First-principles data

amorphous In-Ga-Zn-O (In:Ga:Zn = 2:3:1), O atom (bonded to 2 In and 1 Ga; 3.43 Å from the defect) at interstitial H (charge +1; as a hydroxyl; nearest metals Ga at 2.6 Å, In at 2.6 Å, Ga at 2.7 Å, In at 2.8 Å and In at 3.0 Å) by HSE06 on r²SCAN geometries (remark: such values missed their lab check; a learned potential made the glass) → quadrupole coupling C_Q of ¹⁷O 5.17 MHz
NH₃(ads) → NH₂(ads) + H(ads) on Mo(321) at a C precoverage of 9.0 nm⁻², in-plane cell area 1.11 nm² by harmonic transition-state theory on r²SCAN+rVV10//rev-vdW-DF2 (remark: the same calculation in rev-vdW-DF2 missed its lab check on clean surfaces' barriers; the surface itself rearranges; the search may have missed a lower arrangement of the layer; may include a further rebuilding of the surface) → log10 of the forward rate constant in s⁻¹ (200 °C) 3.4, log10 of the forward rate constant in s⁻¹ (300 °C) 4.9, log10 of the forward rate constant in s⁻¹ (400 °C) 6.0
monoclinic hafnium dioxide, calcium atom occupying a hafnium lattice site (Ca_{Hf}), lowest-energy structure taken separately for each charge by DD-r²SCAN (remark: not checked against measurements) → relaxation volume (charge -2, Fermi level at the valence band top) 10.0 Å³, relaxation volume (charge -2, Fermi level at the conduction band bottom) 7.5 Å³, slope of the formation energy with tensile biaxial strain in the (001) plane (charge -2, Fermi level at the valence band top) -214 meV/%, slope of the formation energy with tensile strain under uniaxial stress along [100] (charge -2, Fermi level at the valence band top) -137 meV/%
PF(a) → F(a) + P(a) dissociation step on the Rh(211) facet by RPBE//rev-vdW-DF2 (remark: not checked against measurements) → reaction energy (each species adsorbed separately) 0.01 eV
a-InGaZnO₄ obtained at a quenching rate of 270 K ps⁻¹, Ga atom (bonded to 4 O; 3.71 Å from the defect) at an O vacancy (charge 0; the missing O was bonded to 1 In and 3 Zn; nearest metals In at 1.4 Å, Zn at 1.7 Å, Zn at 2.1 Å, Zn at 2.4 Å and Ga at 3.7 Å) by LAK on r²SCAN geometries (remark: such values missed their lab check; a learned potential made the glass; the sign means little, as η is near 1) → quadrupole coupling C_Q of ⁷¹Ga 11.4 MHz
bare Ru(0001), reaction Hf(NMe2)4 → C8H23HfN4* + H* (by C-H scission; Hf(NMe2)4 = tetrakis(dimethylamido)hafnium) at a full inhibitor layer of aniline (bound by aniline → C6H6N* + ½ H2; 1.9 per nm²), 1.57 nm² cell by r²SCAN+rVV10 (remark: not checked against measurements) → transition-state energy (relative to the separated reactants) -0.77 eV, activation barrier (from the adsorbed state) 0.38 eV, shift of the transition-state energy by the inhibitor (inhibited less uninhibited surface, each at its best site) 2.80 eV, reaction energy (from the separated reactants to the adsorbed products) -1.16 eV
gaseous WCl5(OH2) by PBE0-D3(BJ) → shortest W-Cl distance (centre to ligand) 2.235 Å, longest W-Cl distance (centre to ligand) 2.320 Å, W-O distance (centre to ligand) 2.248 Å, intrinsic atomic orbital charge on the central W 1.29 e, Bader charge on the central W 2.40 e
Pd (palladium) [Fm3̄m, no. 225], stretched along [110], otherwise unconstrained by DFT (r2SCAN) (remark: a lower, probably false magnetic state was set aside; run without spin, though a magnetic state lies lower at the highest stress) → transverse strain (perpendicular to the load and to [001], at 8.1% tensile strain) 1.5 %, transverse strain (perpendicular to the load and to [001], at 8.8% tensile strain) 1.6 %, transverse strain (perpendicular to the load and to [001], at 9.4% tensile strain) 1.6 %, transverse strain (perpendicular to the load and to [001], at 10% tensile strain) 1.7 %, transverse strain (perpendicular to the load and to [001], at 10.6% tensile strain) 1.8 %, transverse strain (perpendicular to the load and to [001], at 11.2% tensile strain) 1.9 %
amorphous Al2O3 with 7.2 F per nm², C atom (bonded to 3 H and O) of intact adsorbed MeOH, coverage 0.90 per nm² by r²SCAN ΔSCF on r²SCAN+rVV10 geometries (remark: its lab check passed, but had no case like this; one small patch, and a learned potential made the glass; the surface is metastable, as it has a lower form) → core-level C 1s binding energy (from the vacuum level of the adsorbate-free surface, calibrated to one measured line) 293.66 eV
amorphous SiO₂ surface bearing 4.1 OH groups per nm², (cyclopentadienyl)tris(dimethylamido)hafnium adsorbed on a full inhibitor layer of butanoic acid (bound by nPrCOOH + OH* → C4H7O2* + H2O; 3.4 per nm²), less one molecule per cell,, A = 1.45 nm² per cell by r²SCAN+rVV10 (remark: not checked against measurements; one patch of a glass that a learned potential made; the slab has a lower form) → molecular adsorption energy (negative if bound) -1.21 eV
HfSiO4 [I41/amd], B on Si's site, charge +1, spin 1, about C2v symmetry, nucleus: Hf with 8 O at 2.11 to 2.28 Å, 3.99 Å from the atom with the most spin by PBEsol on HSE06 geometries (remark: a lower, rearranged state exists; another electronic state than HSE06's) → net spin on the atom (in its Voronoi cell) -0.005 electrons
the gas-phase reaction Li(dmae) → Li + dmae, dmae: 2-dimethylaminoethoxo by ωB97M(2)//PBE0-D3(BJ) (remark: not checked against measurements) → bond dissociation enthalpy at 298 K 412.6 kJ/mol
4H-SiC [P63mc], B on Si's site next to B on Si's site, in its lowest form at each charge by DFT (r2SCAN) (remark: not checked against measurements) → lowest principal value of the elastic dipole (positive if it expands the crystal) (charge -1, Fermi level at the valence band top) -18.4 eV, middle principal value of the elastic dipole (positive if it expands the crystal) (charge -1, Fermi level at the valence band top) -15.6 eV, highest principal value of the elastic dipole (positive if it expands the crystal) (charge -1, Fermi level at the valence band top) -9.7 eV
TiN (titanium(III) nitride) [Fm3̄m, no. 225], [111] tensile test under a steady hydrostatic tensile preload of 2 GPa, otherwise free to deform, stress and strain zeroed after preloading by DFT (r2SCAN) (remark: past the first instability in r2SCAN) → transverse strain (perpendicular to the load and to [1-10], at 15% tensile strain) -2.6 %, transverse strain (perpendicular to the load and to [1-10], at 17.5% tensile strain) -2.8 %, transverse strain (perpendicular to the load and to [1-10], at 20% tensile strain) -3.0 %, transverse strain (perpendicular to the load and to [1-10], at 22.5% tensile strain) -3.2 %, transverse strain (perpendicular to the load and to [1-10], at 25% tensile strain) -3.3 %, transverse strain (perpendicular to the load and to [1-10], at 27.5% tensile strain) -3.4 %
gaseous PCl2(NHMe), name: dichloro(methylamino)phosphine by ωB97X-D3(BJ) → Hirshfeld charge on the P atom 0.23 e, least positive Hirshfeld charge on one Cl atom -0.13 e, most positive Hirshfeld charge on one Cl atom -0.10 e, Hirshfeld charge on the methylamido ligand 0.00 e
AlCl3 adsorbed on bare Si0.5Ge0.5(100), with buckled dimers (p(2×2)), coverage 0.82 per nm², intact by rev-vdW-DF2//r²SCAN+rVV10 (remark: the same calculation in r2SCAN+rVV10 missed its lab check; one random arrangement of the alloy; counts from the monomer, though the vapour can be largely dimers) → adsorption energy (negative if bound) -1.79 eV
amorphous Si₃N₄ surface with 4.3 NH₂ nm⁻² and 4.3 NH nm⁻², reaction [C4H10O3Si]H* + MoO2Cl2 → [C4H10O3Si]MoO2Cl* + HCl at a full inhibitor layer of butyltrihydroxysilane (bound by Si(nBu)(OH)3 + NH2* → SiC4H11O3* + NH3; 3.4 per nm²), less one molecule per cell,, A = 1.16 nm² per cell by r²SCAN+rVV10 (remark: one patch of a glass that a learned potential made; the reference layer relaxed to a lower form; the slab has a lower form) → reacting H-Cl distance at the transition state 1.47 Å, reacting Mo-O distance at the transition state 1.96 Å, reacting O-H distance at the transition state 1.30 Å, reacting Mo-Cl distance at the transition state 2.82 Å
an extra Cu atom in amorphous SiO2 of ordinary density, built by bond switching, charge -1, Fermi level at mid-gap, mean over cells' lowest sites by DD-PBE0 on r²SCAN geometries (remark: not checked against measurements; the glass is a bond-switching model) → solution energy (against a free Cu atom) 2.12 eV
amorphous TiO2 with 4.1 OH per nm², carrying the product of O-H* + MoO2Cl2 → O-MoO2Cl* + HCl, H2 adsorbed, 1.46 nm² cell by transition-state theory on ωB97M-V//r²SCAN+rVV10 (remark: not checked against measurements; one patch of a glass that a learned potential made; the precursor's own reaction is doubtful) → log10 of the rate constant of molecular desorption in s⁻¹ (150 °C) 12.4, log10 of the rate constant of molecular desorption in s⁻¹ (250 °C) 12.3, log10 of the rate constant of molecular desorption in s⁻¹ (350 °C) 12.2, log10 of the rate constant of molecular desorption in s⁻¹ (450 °C) 12.2
aqueous [Sc(HO₂)(H₂O)₅]²⁺ ion, distorted pentagonal bipyramidal, singlet, ligand bound by 1 O and 1 OH, protonated at coordinated O; ligand, in any protonation state: peroxide by B3LYP-D4/C-PCM with no outer waters → highest harmonic wavenumber 3837 cm-1
Nd-substituted polar orthorhombic HfO₂ with Nd on 18.8% of cation sites and 4.69% of the O sites vacant to compensate it, fully relaxed, single Hf₂₆Nd₆O₆₁ SQS by DFT-PBEsol (remark: not checked against measurements; the polar phase is strongly distorted) → Hill bulk modulus 200 GPa, Hill shear modulus 87 GPa
CoSi₂ (cobalt disilicide) [Fm3̄m, no. 225], substrate-free layer, 1.13 nm thick, parallel to the (110) plane, at 300 K, for charge transport in the [001] direction in a slab of 6 atomic planes by RPBE on rescaled r²SCAN geometries (remark: not checked against measurements) → ballistic conductance per width 5.41 G₀/nm, ballistic conductance per cross-sectional area 0.367 ×10¹⁵ S/m², ratio to the bulk's ballistic conductance per area 0.466, ratio to the bulk's conductivity (at the same constant relaxation time) 0.211
the gas-phase dissociation CH2FCF3 → CH2FCF2 + F, parent molecule: 1,1,1,2-tetrafluoroethane by B2GP-PLYP-D3(BJ)//ωB97X-D3(BJ) (remark: not checked against measurements) → bond dissociation energy at 0 K 5.26 eV
diamond cubic Si [Fd-3m], Pt on Si's site next to Sn on Si's site, net spin 0 μB at charge 0 and 1 μB at charge -1 by DFT (r2SCAN) (remark: the spin is unsure; such energies were too low in their lab check) → vertical photoionization energy (electron release from charge -1) 0.10 eV, vertical emission energy if radiative (hole capture at charge -1) 0.67 eV
the reaction SiH3SiHSiH3* → SiH3SiH* + SiH3* on Si-terminated Mo3Si(110) by rev-vdW-DF2 (remark: this method missed its lab check; an adsorbate has partly split) → activation barrier from the adsorbed reactant 0.39 eV
O at the Σ5 [001] symmetric tilt grain boundary with (210) boundary plane in fcc Cu, interstitial dopant, areal concentration 7.0×10¹⁸ m⁻² by PBEsol + Landauer transport (remark: the same calculation in r2SCAN missed its lab check on pure metals' clean boundaries) → specific resistance added to the clean boundary's 1.01 fΩ m², specific resistance 1.15 fΩ m², mean electron reflection probability 57.1 %, Landauer conductance per area 0.4978 ×10¹⁵ S/m²
two-atom system of uncharged Al and Y in free space, most stable electronic state found, E = 0 for the dissociated atoms by scalar-relativistic MP2 (remark: not checked against measurements) → interaction energy (1.2 Å apart) 49.73 eV, interaction energy (1.3 Å apart) 33.26 eV, interaction energy (1.4 Å apart) 22.33 eV, interaction energy (1.5 Å apart) 15.10 eV, interaction energy (1.6 Å apart) 10.29 eV, interaction energy (1.8 Å apart) 4.777 eV
surface-bound SiHF₂ on IrSi (011) in the b < a < c axis setting, Si-terminated by r²SCAN+rVV10//rev-vdW-DF2 (remark: the same calculation in rev-vdW-DF2 missed its lab check) → formation energy (against HF(g), SiH4(g) and H2(g)) -4.42 eV
Mo_2/ML-MoTe₂ (ML = monolayer), lowest-energy structure found, unreacted with the surface by DFT-PBEsol (remark: the same calculation in r2SCAN+rVV10 missed its lab check; rests on an intact structure that is metastable against reacting with the surface) → energy per atom relative to the bulk metal 4.08 eV, binding energy per atom against free atoms (positive if bound) 3.04 eV
aqueous reaction Si(NH₂)₃-N(SiH₃)₂ + HF + H₃PO₄ (Si–N cleavage, silicon nitride cluster model), 3 additional explicit water molecules, 1 M preassociated etchant, associative pathway by ωB97M-V/SMD//B3LYP-D4 (remark: this method missed its lab check) → electronic energy of the third intermediate relative to the separated reactants (adduct) -226.1 kJ/mol, electronic energy of the fourth transition state relative to the separated reactants (H transfer) -170.2 kJ/mol, electronic energy of the fourth intermediate relative to the separated reactants (adduct) -183.8 kJ/mol, electronic energy of the fifth transition state relative to the separated reactants (Si-N breaks) -156.5 kJ/mol, electronic energy of the product complex relative to the separated reactants -204.3 kJ/mol
tetragonal (P4mm) KNbO₃(001) sandwiched between NiO₂-terminated LaNiO₃(001) electrodes under short-circuit conditions, single-domain KO-terminated slab, 17 cation layers thick, cubic perovskite LaNiO₃ constrained to the slab's in-plane lattice, abrupt contacts by PBEsol with a finer k-mesh on r²SCAN+rVV10 geometries (remark: the same calculation in HSE06 missed its lab check; sensitive to spin; carriers spilled into the film in r2SCAN+rVV10, so barriers and fields reflect a pinned band edge, not the interface) → electron barrier (interface that the polarization points away from) 1.69 eV, electron barrier (interface that the polarization points toward) 1.10 eV, hole barrier (interface that the polarization points away from) -0.15 eV, hole barrier (interface that the polarization points toward) 0.44 eV
amorphous In-Zn oxide (In:Zn = 5:1), In atom (bonded to 5 O; 2.50 Å from the defect) at interstitial H (charge +1; as a hydroxyl; nearest metals In at 2.5 Å, In at 2.6 Å, In at 2.7 Å, In at 2.9 Å and In at 3.0 Å) by DFT (r2SCAN) (remark: not checked against measurements; a learned potential made the glass; without the cell's charged background, about 0.2 eV higher per unit of positive charge; with the core hole its sign may differ) → initial-state In 1s binding-energy shift (relative to its element's mean in the defect-free film) -0.06 eV, initial-state In 1s binding-energy shift (relative to the same atom without the defect) 0.18 eV